Calculations on Nb3WS8 in C2/m with HISS yield a calculated electronic band gap of 0.00 eV.